First-principles data

Crystal; Functional; Remark; S interstitial(cy) migration barrier along [14̄0] [eV]
S diffusion along the Σ17 (410)[001] symmetric tilt grain boundary in fcc Cu; RPBE; "the same calculation in r2SCAN missed its lab check; may depend on the cell's width"; 1.03